{"formula": "gas-phase dissociative electron attachment e⁻ + MnMe2 → MnMe⁻ + CH3", "xc": "PBE0-D3(BJ)//ωB97X-D3(BJ)", "remark": "not checked against measurements", "minimum energy thermochemically required for the reaction at 0 K [eV]": 1.95}
{"formula": "an isolated pair of neutral C and Sc atoms", "case": "lowest electronic state found, relative to the separate atoms", "xc": "scalar-relativistic PBE0", "remark": "not checked against measurements", "interatomic potential energy U(r) at r = 0.8 Å [eV]": 61.03, "interatomic potential energy U(r) at r = 0.9 Å [eV]": 33.85, "interatomic potential energy U(r) at r = 1 Å [eV]": 18.27, "interatomic potential energy U(r) at r = 1.1 Å [eV]": 9.362, "interatomic potential energy U(r) at r = 1.2 Å [eV]": 4.171, "interatomic potential energy U(r) at r = 1.3 Å [eV]": 1.012}
{"formula": "the reaction Rh(acac)(cod)* → Rh(cod)* + acac* on Rh(111) precovered with 5.1 H per nm²", "case": "1.57 nm² cell, acac: acetylacetonate, cod: 1,5-cyclooctadiene", "xc": "RPBE//rev-vdW-DF2", "remark": "DFT didn't follow the whole path; an earlier saddle may be higher", "apparent activation barrier, referenced to the gas-phase reactant [eV]": 0.89}
{"formula": "Pt_4 on fully CH3-terminated Si(111) (one CH3 on each top Si atom)", "case": "lowest-energy isomer identified, without surface reaction", "xc": "rev-vdW-DF2", "remark": "the same calculation in r2SCAN+rVV10 missed its lab check; rests on an intact structure that is metastable against reacting with the surface; the program warned about an electronic state", "mean adsorption energy per atom relative to free atoms (positive = exothermic) [eV]": 3.19}
{"formula": "Ir_5 on α-cristobalite SiO2(101) with 4.9 Cl/nm²", "case": "lowest-energy non-flat-lying structure", "xc": "r2SCAN+rVV10", "remark": "may include a change of the surface itself", "shortest Ir-Ir distance in the cluster [Å]": 2.38, "distance to the nearest surface O atom [Å]": 2.18, "net Bader charge of the cluster [e]": 0.03, "μ_spin(cluster), Hirshfeld [μB]": 2.8, "cluster–support adhesion energy, E_adh (gas-phase cluster fixed in the adsorbed geometry as reference, positive for binding) [eV]": 2.92}
{"formula": "F on O's site in amorphous In-Ga-Zn oxide (In:Ga:Zn = 1:3:2)", "case": "Fermi level at the conduction band minimum, against ½F2 and ½O2", "xc": "HSE06 hybrid DFT", "remark": "a learned potential made the glass; not checked against measurements; some of its traps are shallow in r2SCAN, and may ionise in a larger cell", "std. dev. of formation energy over sites, q = -1 [eV]": 0.47}
{"formula": "[Bi(H2O)8]³⁺ dissolved in water", "case": "SAP geometry, singlet spin state", "xc": "B3LYP-D4/C-PCM with 12 explicit outer waters", "mean Bi–O(water) bond distance [Å]": 2.542, "mean number of H-bonds donated by the solute to the outer waters": 15.5, "average number of hydrogen bonds accepted from outer-sphere water molecules": 6}
{"formula": "monoclinic HfO2(010) between W(110) electrodes", "case": "W atom (bonded to 1 O at 2.04 Å and 10 W at 2.63 to 3.36 Å; in the electrode's outer plane) in a stack", "xc": "r2SCAN meta-GGA", "remark": "one small model of the interface", "ground-state QTAIM charge of W [e]": 0.32}